Simulation summary

r²SCAN run on trigonal YScGaN3 (P3m1) finished: calculated band gap = 1.2 eV